Relaxed structures from a DFT study of Ce on Hf's site in HfZrO4 (P21)

They can include metastable forms and reference structures, such as a clean host or a free molecule. Learned potentials proposed many of the starting structures, and made any amorphous part.

A periodic cell (CeHf31O128Zr32, charge -1, atomic moments summing to 0.9 μB), relaxed in r2SCAN with forces of up to 0.11 eV/Å left:
192
Lattice="10.1016 -10.1551 -0.0009 -10.1016 -10.1551 0.0009 -10.097 0 -10.5312" pbc="T T T"
Hf -13.967 -15.241 -10.359
Hf -8.923 -15.222 -10.361
Ce -18.946 -10.199 -10.433
Hf -3.879 -10.16 -10.36
Hf -13.966 -10.138 -10.37
Hf -8.921 -10.15 -10.361
Hf -13.977 -5.058 -10.352
Hf -8.919 -5.087 -10.359
O -7.881 -17.019 -9.835
O -12.951 -11.953 -9.834
O -2.878 -11.977 -9.839
O -7.901 -11.949 -9.83
O -12.941 -6.866 -9.835
O -7.899 -6.903 -9.843
O -2.846 -6.878 -9.829
O -7.856 -2.073 -9.745
O -10.291 -13.94 -9.331
O -5.248 -13.949 -9.327
O -15.306 -8.852 -9.337
O -10.285 -8.883 -9.33
O -5.248 -8.881 -9.332
O -10.306 -3.85 -9.333
O -5.237 -3.816 -9.33
O -0.303 -8.806 -9.22
O -10.265 -16.459 -9.134
O -5.211 -16.473 -9.117
O -0.256 -11.518 -9.077
O -15.335 -11.411 -9.141
O -10.282 -11.414 -9.131
O -5.244 -11.418 -9.122
O -10.282 -6.365 -9.128
O -5.224 -6.351 -9.125
O -12.988 -14.522 -8.609
O -7.939 -14.514 -8.605
O -2.89 -14.52 -8.604
O -7.941 -9.455 -8.603
O -2.924 -9.485 -8.589
O -12.981 -9.443 -8.61
O -7.981 -4.484 -8.559
O -7.854 -19.492 -8.496
Zr -8.921 -17.741 -8.053
Zr -13.97 -12.681 -8.069
Zr -8.915 -12.676 -8.064
Zr -3.868 -12.674 -8.058
Zr -13.962 -7.6 -8.068
Zr -8.907 -7.605 -8.065
Zr -3.853 -7.62 -8.064
Zr -8.92 -2.576 -8.045
Zr -11.279 -15.217 -7.736
Zr -6.235 -15.213 -7.721
Zr -16.312 -10.137 -7.712
Zr -11.277 -10.142 -7.736
Zr -6.228 -10.14 -7.729
Zr -1.166 -10.139 -7.737
Zr -11.282 -5.079 -7.737
Zr -6.229 -5.082 -7.731
O -7.211 -17.025 -7.16
O -12.254 -11.987 -7.198
O -7.207 -11.98 -7.18
O -2.179 -11.986 -7.164
O -12.247 -6.916 -7.195
O -7.185 -6.932 -7.19
O -2.146 -6.907 -7.195
O -7.215 -1.81 -7.164
O -9.917 -13.954 -6.668
O -4.869 -13.953 -6.664
O -14.955 -8.872 -6.66
O -9.914 -8.881 -6.683
O -4.864 -8.878 -6.663
O -9.932 -3.82 -6.653
O -4.87 -3.802 -6.672
O 0.215 -8.881 -6.635
O -9.904 -16.487 -6.46
O -4.843 -16.491 -6.464
O -14.939 -11.421 -6.465
O -9.896 -11.417 -6.476
O -4.856 -11.412 -6.462
O 0.192 -11.422 -6.454
O -9.898 -6.347 -6.464
O -4.845 -6.343 -6.465
O -7.253 -14.473 -5.956
O -2.202 -14.497 -5.966
O -12.3 -9.416 -5.967
O -7.243 -9.412 -5.957
O -2.193 -9.401 -5.973
O -7.255 -4.33 -5.965
O -2.201 -4.326 -5.969
O 2.885 -9.419 -5.912
Hf -6.222 -17.759 -5.429
Hf -11.276 -12.681 -5.444
Hf -6.219 -12.682 -5.429
Hf -1.175 -12.69 -5.436
Hf -11.271 -7.614 -5.439
Hf -6.217 -7.61 -5.434
Hf -1.157 -7.614 -5.438
Hf -6.229 -2.528 -5.442
Hf -8.923 -15.224 -5.091
Hf -3.873 -15.226 -5.095
Hf -3.862 -10.151 -5.103
Hf 1.181 -10.15 -5.094
Hf -13.982 -10.143 -5.095
Hf -8.923 -10.148 -5.098
Hf -8.932 -5.07 -5.095
Hf -3.875 -5.066 -5.101
O -2.845 -17.029 -4.567
O 2.199 -11.958 -4.559
O -2.843 -11.947 -4.56
O -7.898 -6.867 -4.578
O -2.832 -6.862 -4.579
O 2.209 -6.863 -4.555
O -2.849 -1.786 -4.569
O -7.893 -11.947 -4.546
O -5.246 -13.956 -4.065
O -0.2 -13.956 -4.062
O -10.288 -8.882 -4.107
O -5.23 -8.875 -4.067
O -0.191 -8.875 -4.058
O 4.854 -8.869 -4.059
O -5.253 -3.801 -4.075
O -0.198 -3.799 -4.068
O -5.226 -16.495 -3.863
O -0.182 -16.496 -3.861
O -10.295 -11.418 -3.905
O -5.223 -11.424 -3.868
O -0.181 -11.417 -3.858
O 4.86 -11.411 -3.873
O -5.228 -6.335 -3.871
O -0.173 -6.338 -3.862
O -2.909 -19.59 -3.35
O -2.873 -9.441 -3.359
O -7.942 -14.514 -3.337
O -2.89 -14.52 -3.345
O 2.152 -14.52 -3.346
O 2.147 -9.451 -3.328
O -7.942 -9.442 -3.331
O -2.899 -4.376 -3.343
Zr -3.87 -17.753 -2.793
Zr -8.939 -12.676 -2.802
Zr -3.858 -12.68 -2.803
Zr 1.181 -12.681 -2.798
Zr -8.912 -7.593 -2.81
Zr -3.843 -7.585 -2.813
Zr 1.184 -7.607 -2.794
Zr -3.891 -2.527 -2.805
Zr -6.237 -15.231 -2.472
Zr -1.183 -15.219 -2.459
Zr -11.318 -10.165 -2.501
Zr -6.18 -10.107 -2.476
Zr -1.177 -10.139 -2.466
Zr 3.866 -10.138 -2.468
Zr -6.234 -5.051 -2.474
Zr -1.181 -5.074 -2.471
O -2.183 -17.027 -1.912
O -2.15 -11.985 -1.927
O 2.888 -11.984 -1.924
O -7.205 -6.858 -1.932
O -2.134 -6.921 -1.929
O 2.903 -6.922 -1.931
O -2.24 -1.833 -1.909
O -7.272 -11.9 -1.848
O -10.044 -8.811 -1.521
O -4.866 -13.959 -1.41
O 0.178 -13.952 -1.401
O -4.743 -8.854 -1.414
O 0.194 -8.884 -1.399
O 5.231 -8.877 -1.404
O -4.873 -3.787 -1.399
O 0.191 -3.842 -1.402
O 0.06 -1.367 -1.329
O -4.858 -16.494 -1.198
O 0.2 -16.485 -1.197
O -4.843 -11.408 -1.22
O 0.201 -11.417 -1.198
O 5.22 -11.407 -1.198
O 0.203 -6.356 -1.196
O -4.831 -6.308 -1.214
O -7.041 -9.283 -0.787
O -2.204 -14.479 -0.696
O 2.851 -14.479 -0.701
O -2.165 -9.434 -0.685
O 2.854 -9.417 -0.696
O 7.886 -9.42 -0.694
O -2.203 -4.356 -0.705
O 2.871 -4.372 -0.702
Hf -1.175 -17.776 -0.173
Hf -6.196 -12.721 -0.183
Hf -1.172 -12.682 -0.169
Hf 3.873 -12.684 -0.167
Hf -6.18 -7.558 -0.18
Hf -1.167 -7.619 -0.165
Hf 3.884 -7.616 -0.17
Hf -1.203 -2.568 -0.167

A periodic cell (CeHf15O64Zr16, charge +2), relaxed in r2SCAN with forces of up to 0.46 eV/Å left:
96
Lattice="-0.0046 0 10.5321 10.0993 0 5.2652 -0.0023 10.1551 5.266" pbc="T T T"
Zr 1.056 2.729 2.538
O 2.858 3.263 3.346
O 0.226 1.297 3.825
O 5.299 1.292 3.931
O 0.182 6.363 3.897
O 0.168 3.863 4.074
O 2.818 0.737 4.395
O 7.955 0.703 4.583
O 2.826 5.932 4.565
Hf 3.873 2.55 5.094
Hf 1.176 0.027 5.436
Hf 6.264 0.028 5.473
Hf 1.169 5.137 5.457
O 2.195 3.321 5.936
O 7.223 3.27 5.953
O 2.332 8.439 6.172
O 4.842 1.277 6.474
O 9.982 1.367 6.529
O 4.864 6.337 6.454
O 4.848 3.816 6.669
O 2.267 9.672 7.01
O 2.184 0.765 7.145
O 7.229 0.734 7.187
O 2.147 5.822 7.196
O 7.194 5.778 7.178
Zr 1.185 2.607 7.675
Zr 6.227 2.581 7.744
Zr 6.236 7.581 7.725
Zr 1.144 7.648 7.834
Zr 3.905 0.043 8.038
Zr 8.938 0.027 8.044
Zr 3.852 5.118 8.074
Zr 8.894 5.145 8.082
Zr 4.048 10.045 8.184
O 2.867 3.3 8.62
O 7.949 3.265 8.596
O 7.887 8.311 8.602
O 2.982 8.137 8.688
O 0.033 1.357 8.94
O 5.272 1.299 9.149
O 0.194 6.358 9.169
O 5.247 6.353 9.159
O 0.173 3.821 9.337
O 5.256 3.835 9.319
O 0.22 8.913 9.328
O 5.286 8.888 9.355
O 7.916 0.742 9.828
O 2.938 0.86 9.775
O 7.889 5.816 9.847
O 2.878 5.74 9.906
Ce 1.11 0.058 10.409
Hf 3.884 2.615 10.363
Hf 8.89 2.557 10.359
Hf 3.886 7.576 10.422
Hf 8.885 7.605 10.375
Hf 6.208 0.047 10.69
Hf 1.151 5.074 10.698
Hf 6.208 5.087 10.707
O 7.214 3.267 11.232
O 7.223 8.353 11.232
O 2.145 3.177 11.276
O 2.23 8.384 11.287
O 9.899 1.286 11.662
O 4.75 1.269 11.789
O 4.855 6.334 11.784
O 9.908 6.384 11.769
O 4.84 3.83 11.934
O 9.893 3.842 11.922
O 9.86 8.872 11.886
O 4.873 8.888 11.952
O 7.132 0.75 12.448
O 7.214 5.789 12.45
O 2.127 5.764 12.474
Zr 6.186 2.584 13.003
Zr 1.173 7.622 12.98
Zr 6.274 7.63 12.99
Zr 3.842 5.091 13.342
Zr 8.907 5.103 13.346
O 7.885 3.29 13.895
O 7.976 8.33 13.865
O 2.78 8.469 14.037
O 5.237 6.367 14.403
O 0.068 8.822 14.459
O 5.19 3.832 14.599
O 5.28 8.91 14.561
O 7.889 5.849 15.106
Hf 8.88 2.559 15.607
Hf 4.017 7.608 15.579
Hf 8.913 7.646 15.637
Hf 6.225 5.06 15.962
O 7.271 8.42 16.508
O 9.898 6.389 17.012
O 9.86 3.891 17.193
O 4.893 8.864 17.171
O 9.928 8.913 17.159
Zr 8.818 10.14 18.485

A periodic cell (CeHf15O64Zr16, charge +2), relaxed in r2SCAN with forces of up to 0.40 eV/Å left:
96
Lattice="-0.0046 0 10.5321 10.0993 0 5.2652 -0.0023 10.1551 5.266" pbc="T T T"
O 2.213 0.745 1.917
Zr 1.283 2.494 2.524
Zr 3.906 0.059 2.837
O 2.923 3.265 3.347
O 0.148 6.278 3.819
O 0.188 1.264 3.904
O 5.246 1.304 3.896
O 0.224 3.801 4.06
O 7.886 0.754 4.532
O 2.821 5.849 4.529
O 2.84 0.78 4.566
Hf 3.882 2.56 5.116
Hf 1.187 0.004 5.449
Hf 6.257 0.005 5.435
Hf 1.141 5.134 5.403
O 2.177 3.284 5.932
O 7.272 3.282 5.958
O 2.175 8.124 6.132
O 9.75 1.069 6.5
O 4.865 1.278 6.462
O 4.82 6.331 6.475
O 4.871 3.798 6.661
O 2.176 0.742 7.204
O 7.165 0.66 7.228
O 2.138 5.609 7.199
O 7.189 5.76 7.201
Zr 6.265 2.54 7.717
Zr 1.202 2.597 7.701
Zr 6.184 7.619 7.712
Zr 3.943 0.058 8.015
Zr 8.921 4.976 7.998
Zr 1.408 7.367 7.977
Zr 3.919 5.053 8.062
Zr 8.793 0.029 8.318
O 7.981 3.165 8.608
O 2.91 3.286 8.636
O 7.857 8.319 8.573
O 2.937 8.425 8.68
O 0.137 1.284 9.052
O 5.33 1.303 9.139
O 0.114 6.289 9.182
O 5.206 6.363 9.164
O 0.203 3.795 9.304
O 5.283 3.85 9.311
O 0.196 8.846 9.324
O 5.27 8.913 9.333
O 2.695 6.006 9.694
O 3.059 0.871 9.756
O 7.901 5.734 9.784
O 7.872 0.775 9.964
Hf 8.799 7.497 10.239
Hf 3.956 2.612 10.367
Hf 8.954 2.589 10.404
Hf 3.909 7.662 10.386
Hf 6.163 0.002 10.725
Hf 1.185 5.023 10.698
Hf 6.215 5.089 10.724
O 2.258 3.303 11.244
O 7.257 3.307 11.249
O 7.245 8.319 11.225
O 2.228 8.383 11.298
O 9.91 1.287 11.731
O 4.831 6.353 11.745
O 9.642 9.705 11.712
O 4.856 1.306 11.753
O 9.938 6.601 11.769
O 4.893 3.838 11.934
O 9.899 3.902 11.906
O 4.869 8.882 11.933
O 2.175 5.794 12.415
O 7.214 5.824 12.431
O 7.166 0.697 12.479
Zr 6.23 2.551 13.005
Zr 1.164 7.591 12.979
Zr 6.228 7.634 13
Zr 3.874 5.093 13.327
Zr 8.886 5.108 13.331
O 7.939 3.275 13.871
O 7.936 8.315 13.908
O 2.729 8.512 14.053
O 5.207 6.372 14.4
O 0.07 8.755 14.505
O 5.243 3.832 14.593
O 5.213 8.9 14.57
O 7.856 5.816 15.087
Hf 8.896 2.518 15.539
Hf 3.885 7.59 15.626
Hf 8.905 7.582 15.659
Ce 1.421 10.003 15.726
Hf 6.217 5.069 15.971
O 7.205 8.341 16.486
O 9.89 6.254 16.99
O 9.937 3.607 17.18
O 4.806 8.898 17.18
O 9.897 8.851 17.173
Zr 8.883 10.145 18.552

A periodic cell (CeHf15O64Zr16, charge +2), relaxed in HSE06 with forces of up to 0.22 eV/Å left:
96
Lattice="-0.0046 0 10.5321 10.0993 0 5.2652 -0.0023 10.1551 5.266" pbc="T T T"
O 2.213 0.724 1.927
Zr 1.172 2.528 2.466
Zr 3.895 0.002 2.799
O 2.873 3.252 3.338
O 0.194 1.24 3.841
O 5.228 1.269 3.837
O 0.188 6.313 3.914
O 0.193 3.789 4.037
O 2.884 5.8 4.535
O 2.89 0.701 4.551
Hf 3.88 2.523 5.08
Hf 6.237 0.034 5.409
Hf 1.214 5.036 5.419
O 2.206 3.249 5.955
O 7.254 3.28 5.955
O 2.189 8.178 6.051
O 4.863 1.276 6.464
O 9.866 1.262 6.493
O 4.868 6.358 6.457
O 4.886 3.81 6.667
O 7.236 5.839 7.147
O 2.169 0.732 7.164
O 7.232 0.729 7.151
O 2.198 5.725 7.208
Zr 6.096 7.546 7.621
Zr 6.247 2.532 7.719
Zr 1.201 2.551 7.699
Zr 1.217 7.553 7.815
Zr 3.865 0.033 8.02
Zr 8.942 5.073 8.044
Zr 3.859 5.03 8.069
O 2.883 3.248 8.609
O 7.932 3.26 8.584
O 2.92 8.339 8.631
O 8.422 8.303 8.741
O 0.135 1.263 9.017
O 5.248 1.259 9.091
O 5.222 6.32 9.104
O 0.17 6.307 9.159
O 5.358 8.858 9.237
O 0.187 3.779 9.316
O 5.246 3.791 9.322
O 0.179 8.848 9.346
O 7.85 5.75 9.746
O 2.913 0.791 9.786
O 7.891 0.752 9.808
O 2.86 5.809 9.833
Hf 8.914 2.548 10.328
Hf 3.896 7.6 10.348
Hf 3.883 2.546 10.362
Hf 6.197 0.001 10.652
Hf 1.178 5.042 10.693
Hf 6.189 5.042 10.687
Hf 8.754 7.315 10.673
Hf 1.193 10.126 10.679
O 2.199 3.264 11.241
O 7.2 8.419 11.238
O 7.256 3.32 11.255
O 2.207 8.31 11.254
O 4.866 1.266 11.718
O 9.913 1.271 11.684
O 4.893 6.333 11.745
O 10.007 6.245 11.825
O 4.879 3.807 11.94
O 9.92 3.775 11.926
O 4.822 8.88 11.915
O 9.888 8.767 12.03
O 7.424 6.022 12.272
O 7.184 0.764 12.398
O 2.169 5.795 12.449
Zr 1.159 7.543 12.942
Zr 6.218 2.545 12.99
Zr 6.2 7.65 12.99
Zr 8.893 0.144 13.169
Zr 3.862 5.047 13.322
Zr 8.94 5.04 13.348
Zr 8.911 10.148 13.336
O 7.903 3.287 13.865
O 7.853 8.382 13.943
O 2.638 8.479 14.007
O 5.226 6.341 14.348
O 5.171 8.875 14.543
O 5.231 3.805 14.571
O 7.873 0.763 14.999
O 7.871 5.833 15.034
Hf 8.911 2.509 15.616
Hf 3.847 7.589 15.579
Hf 8.901 7.609 15.628
Hf 6.239 5.041 15.945
Ce 1.215 10.05 15.924
O 7.281 8.408 16.64
O 9.893 6.333 17.005
O 4.816 8.868 17.137
O 9.926 3.799 17.199
O 9.947 8.902 17.21
O 9.734 8.727 19.754

A periodic cell (CeHf15O64Zr16), relaxed in HSE06:
96
Lattice="-0.0046 0 10.5321 10.0993 0 5.2652 -0.0023 10.1551 5.266" pbc="T T T"
O 2.22 0.768 1.972
Zr 1.174 2.559 2.477
Zr 3.891 0.012 2.822
O 2.879 3.272 3.347
O 0.202 1.27 3.861
O 5.244 1.284 3.856
O 0.179 6.333 3.851
O 0.187 3.81 4.057
O 2.881 0.732 4.585
O 7.909 0.728 4.557
O 2.861 5.815 4.554
Hf 3.876 2.547 5.095
Hf 1.179 0.003 5.435
Hf 6.233 0.001 5.434
Hf 1.173 5.081 5.434
O 2.187 3.269 5.963
O 7.245 3.276 5.964
O 2.213 8.205 6.039
O 4.866 1.279 6.474
O 9.859 1.311 6.531
O 4.855 6.345 6.471
O 4.87 3.81 6.676
O 2.17 0.728 7.207
O 7.211 0.704 7.191
O 2.141 5.737 7.219
O 7.218 5.797 7.188
Zr 1.183 2.56 7.718
Zr 6.247 2.55 7.726
Zr 6.213 7.622 7.726
Zr 1.174 7.589 7.765
Zr 3.9 0.03 8.041
Zr 8.924 0.013 8.064
Zr 3.864 5.082 8.063
Zr 8.918 5.081 8.054
O 2.884 3.27 8.608
O 7.939 3.252 8.596
O 2.864 8.35 8.629
O 7.875 8.336 8.607
O 0.11 1.309 9.044
O 5.282 1.292 9.114
O 0.164 6.34 9.13
O 5.222 6.362 9.12
O 0.186 3.815 9.323
O 5.251 3.834 9.314
O 0.183 8.887 9.329
O 5.228 8.898 9.325
O 7.921 0.729 9.824
O 2.973 0.81 9.793
O 2.853 5.82 9.826
O 7.903 5.803 9.817
Hf 8.925 2.538 10.361
Hf 3.904 2.587 10.364
Hf 3.867 7.62 10.363
Hf 8.891 7.588 10.359
Hf 6.219 0.013 10.689
Hf 1.169 5.077 10.703
Hf 6.22 5.091 10.704
O 2.193 3.273 11.237
O 7.238 3.281 11.233
O 7.222 8.341 11.234
O 2.191 8.352 11.263
O 4.871 1.293 11.737
O 9.915 1.27 11.717
O 9.9 6.332 11.74
O 4.855 6.356 11.743
O 4.873 3.828 11.945
O 9.91 3.804 11.939
O 4.859 8.886 11.945
O 9.89 8.843 11.968
O 7.21 0.735 12.444
O 2.168 5.808 12.459
O 7.22 5.807 12.451
Zr 6.226 2.557 12.994
Zr 1.163 7.623 12.989
Zr 6.232 7.627 12.997
Zr 8.886 0.001 13.297
Zr 3.857 5.084 13.331
Zr 8.909 5.077 13.329
O 7.912 3.273 13.873
O 7.915 8.338 13.877
O 2.799 8.427 13.95
O 5.22 6.359 14.38
O 0.095 8.833 14.521
O 5.233 3.822 14.585
O 5.229 8.902 14.571
O 7.895 5.817 15.086
Hf 8.92 2.534 15.619
Hf 3.894 7.602 15.615
Hf 8.907 7.624 15.625
Ce 1.234 10.115 15.907
Hf 6.225 5.074 15.968
O 7.226 8.361 16.503
O 9.903 6.36 17.005
O 9.925 3.832 17.206
O 4.852 8.899 17.199
O 9.904 8.89 17.193

A periodic cell (CeHf15O64Zr16, charge -1, net moment 1 μB), relaxed in HSE06:
96
Lattice="-0.0046 0 10.5321 10.0993 0 5.2652 -0.0023 10.1551 5.266" pbc="T T T"
O 2.253 0.822 2.033
Zr 1.176 2.557 2.475
Zr 3.884 0.023 2.822
O 2.88 3.283 3.357
O 0.217 1.27 3.871
O 5.246 1.29 3.858
O 0.187 6.316 3.857
O 0.186 3.805 4.062
O 2.902 0.727 4.617
O 7.9 0.726 4.559
O 2.874 5.792 4.558
Hf 3.878 2.55 5.097
Hf 1.183 0.005 5.43
Hf 1.177 5.076 5.438
O 2.182 3.255 5.957
O 7.248 3.279 5.958
O 2.219 8.093 6.054
O 4.87 1.285 6.48
O 4.85 6.342 6.471
O 9.812 1.346 6.573
O 4.87 3.812 6.674
O 2.159 0.719 7.216
O 7.204 0.689 7.189
O 2.122 5.693 7.239
O 7.213 5.792 7.192
Zr 1.182 2.557 7.721
Zr 6.257 2.553 7.719
Zr 6.199 7.627 7.726
Zr 1.168 7.585 7.751
Zr 3.91 0.048 8.055
Zr 8.936 0.015 8.053
Zr 3.86 5.082 8.065
Zr 8.919 5.08 8.057
O 7.948 3.248 8.593
O 2.887 3.282 8.602
O 7.837 8.339 8.613
O 2.856 8.359 8.636
O 0.057 1.34 9.003
O 5.355 1.303 9.112
O 0.158 6.342 9.136
O 5.219 6.367 9.123
O 0.19 3.821 9.329
O 5.258 3.844 9.31
O 0.184 8.89 9.321
O 5.222 8.899 9.327
O 3.068 0.851 9.748
O 7.942 0.716 9.83
O 2.854 5.827 9.83
O 7.903 5.799 9.816
Hf 8.931 2.531 10.362
Hf 3.912 2.587 10.355
Hf 3.862 7.629 10.363
Hf 8.895 7.59 10.359
Hf 6.222 0.019 10.683
Hf 1.168 5.086 10.707
Hf 6.222 5.096 10.707
Hf 6.228 10.151 10.701
O 2.204 3.29 11.235
O 7.243 3.284 11.228
O 7.211 8.331 11.228
O 2.181 8.347 11.264
O 4.889 1.303 11.735
O 9.921 1.267 11.705
O 9.892 6.31 11.737
O 4.851 6.357 11.741
O 9.908 3.794 11.944
O 4.855 8.885 11.94
O 4.887 3.835 11.952
O 9.845 8.8 11.987
O 7.211 0.738 12.44
O 2.166 5.813 12.464
O 7.22 5.807 12.454
Zr 6.23 2.558 12.994
Zr 1.149 7.635 12.991
Zr 6.228 7.632 12.993
Zr 3.854 5.081 13.331
Zr 8.911 5.075 13.331
O 7.906 3.285 13.874
O 7.9 8.335 13.886
O 2.8 8.424 13.95
O 5.223 6.357 14.377
O 0.049 8.793 14.46
O 5.237 3.822 14.587
O 5.231 8.906 14.565
O 7.895 5.818 15.09
Hf 8.925 2.527 15.621
Hf 3.885 7.597 15.612
Hf 8.905 7.633 15.618
Ce 1.246 10.12 15.883
Hf 6.225 5.075 15.967
O 7.219 8.357 16.503
O 9.896 6.37 17.011
O 9.933 3.852 17.204
O 4.842 8.907 17.193
O 9.892 8.897 17.166
Zr 8.883 10.148 18.557

A periodic cell (CeHf15O64Zr16, charge -2), relaxed in HSE06 with forces of up to 0.11 eV/Å left:
96
Lattice="-0.0046 0 10.5321 10.0993 0 5.2652 -0.0023 10.1551 5.266" pbc="T T T"
O 2.252 0.795 1.966
Zr 1.18 2.538 2.468
Zr 3.893 0.026 2.806
O 2.875 3.27 3.365
O 0.205 1.256 3.848
O 5.242 1.293 3.85
O 0.186 6.31 3.868
O 0.182 3.791 4.095
O 2.891 0.73 4.573
O 7.869 0.716 4.554
O 2.867 5.783 4.57
Hf 3.881 2.539 5.108
Hf 6.205 0.003 5.45
Hf 1.194 5.053 5.473
O 2.205 3.235 5.991
O 7.249 3.271 5.976
O 2.168 8.035 6.035
O 4.881 1.304 6.488
O 9.871 1.298 6.523
O 4.866 6.372 6.472
O 4.881 3.834 6.688
O 2.167 0.67 7.138
O 7.212 0.702 7.199
O 2.13 5.726 7.239
O 7.219 5.783 7.201
Zr 6.247 2.55 7.722
Zr 6.228 7.62 7.733
Zr 1.294 2.463 7.803
Zr 1.162 7.574 7.756
Zr 8.922 5.061 8.075
Zr 3.882 5.159 8.057
O 7.945 3.238 8.604
O 2.882 3.475 8.609
O 7.862 8.329 8.618
O 2.869 8.363 8.604
O 0.023 1.293 8.998
O 0.162 6.312 9.137
O 5.243 6.391 9.149
O 5.269 1.303 9.163
O 5.277 3.862 9.311
O 0.184 8.873 9.309
O 5.227 8.914 9.328
O 0.188 3.781 9.384
O 2.711 1.233 9.47
O 7.916 0.713 9.818
O 7.906 5.804 9.822
O 2.855 5.877 9.843
Hf 3.903 2.656 10.329
Hf 8.938 2.51 10.385
Hf 8.915 7.592 10.373
Hf 3.865 7.654 10.376
Hf 6.181 0.019 10.679
Hf 1.179 5.086 10.709
Hf 6.234 5.107 10.725
Hf 1.179 10.148 10.682
O 7.257 3.288 11.238
O 2.157 8.332 11.238
O 7.222 8.34 11.23
O 2.232 3.346 11.278
O 9.914 1.235 11.699
O 4.828 1.32 11.721
O 9.874 6.286 11.748
O 4.855 6.37 11.748
O 4.84 8.896 11.933
O 9.954 3.751 12.006
O 4.894 3.852 11.959
O 9.882 8.811 11.962
O 7.183 0.745 12.43
O 2.165 5.825 12.472
O 7.227 5.782 12.466
Zr 6.22 2.566 12.995
Zr 1.121 7.621 12.983
Zr 6.228 7.625 12.986
Zr 8.928 5.029 13.336
Zr 8.939 10.149 13.302
Zr 3.837 5.091 13.359
Zr 3.874 10.144 13.434
O 7.894 3.264 13.886
O 7.946 8.306 13.853
O 2.771 8.409 13.922
O 5.215 6.351 14.382
O 0.058 8.807 14.482
O 5.35 8.858 14.506
O 5.232 3.817 14.599
O 7.894 5.805 15.096
Hf 8.923 2.487 15.632
Hf 8.898 7.619 15.608
Hf 3.89 7.679 15.616
Ce 1.398 10.043 15.829
Hf 6.214 5.083 15.968
O 7.236 8.357 16.502
O 9.889 6.347 17.011
O 9.943 3.826 17.238
O 4.899 8.902 17.222
O 9.881 8.88 17.161
Zr 8.862 10.141 18.547

A periodic cell (CeHf15O64Zr16, charge -3, net moment 1 μB), relaxed in HSE06 with forces of up to 0.11 eV/Å left:
96
Lattice="-0.0046 0 10.5321 10.0993 0 5.2652 -0.0023 10.1551 5.266" pbc="T T T"
O 2.246 0.823 2.016
Zr 1.176 2.547 2.477
Zr 3.892 0.029 2.803
O 2.875 3.273 3.376
O 5.242 1.293 3.85
O 0.208 1.251 3.862
O 0.193 6.298 3.858
O 0.183 3.778 4.096
O 2.907 0.72 4.591
O 7.869 0.71 4.551
O 2.874 5.766 4.574
Hf 3.894 2.536 5.111
Hf 6.199 0.005 5.452
Hf 1.203 5.035 5.473
O 2.208 3.207 6.001
O 7.248 3.271 5.969
O 2.208 8.051 6.051
O 4.898 1.32 6.482
O 4.881 6.381 6.471
O 9.835 1.32 6.559
O 4.878 3.843 6.683
O 2.147 0.616 7.147
O 7.206 0.69 7.199
O 2.138 5.728 7.229
O 7.227 5.771 7.197
Zr 6.24 2.545 7.718
Zr 1.173 7.577 7.733
Zr 6.244 7.624 7.727
Zr 1.339 2.421 7.822
Zr 8.924 5.054 8.071
Zr 3.89 5.18 8.053
O 7.945 3.232 8.599
O 2.872 3.53 8.613
O 7.876 8.323 8.61
O 2.88 8.365 8.61
O 0 1.305 8.988
O 0.177 6.306 9.126
O 5.279 1.32 9.169
O 5.255 6.399 9.15
O 5.278 3.867 9.302
O 0.199 8.871 9.296
O 5.242 8.917 9.318
O 2.668 1.32 9.397
O 0.185 3.777 9.39
O 7.905 0.702 9.811
O 7.913 5.799 9.82
O 2.868 5.888 9.844
Hf 3.896 2.656 10.314
Hf 8.931 2.49 10.384
Hf 8.933 7.597 10.359
Hf 3.877 7.667 10.374
Hf 6.114 0.007 10.666
Hf 1.19 5.083 10.695
Hf 6.237 5.104 10.721
Hf 1.183 10.138 10.681
O 7.252 3.28 11.229
O 2.152 8.31 11.221
O 7.234 8.338 11.211
O 2.235 3.343 11.28
O 9.912 1.224 11.695
O 4.808 1.342 11.739
O 9.895 6.282 11.734
O 4.861 6.365 11.744
O 4.849 8.894 11.914
O 9.957 3.743 12.002
O 4.899 3.861 11.957
O 9.873 8.798 11.95
O 7.172 0.738 12.422
O 2.162 5.803 12.465
O 7.248 5.766 12.452
Zr 6.22 2.562 12.986
Zr 1.125 7.609 12.966
Zr 6.245 7.613 12.957
Zr 8.95 5.018 13.328
Zr 8.934 10.146 13.311
Zr 3.837 5.093 13.367
Zr 3.87 10.097 13.502
O 7.981 8.276 13.83
O 7.894 3.263 13.88
O 2.805 8.316 13.881
O 5.231 6.333 14.375
O 0.07 8.795 14.448
O 5.45 8.811 14.456
O 5.24 3.81 14.596
O 7.905 5.793 15.092
Hf 8.921 2.483 15.629
Hf 8.9 7.616 15.592
Hf 3.92 7.712 15.592
Ce 1.377 10.08 15.843
Hf 6.216 5.088 15.96
O 7.245 8.341 16.495
O 9.894 6.342 16.999
O 9.878 8.873 17.144
O 9.946 3.834 17.234
O 4.922 8.899 17.241
Zr 8.864 10.141 18.532
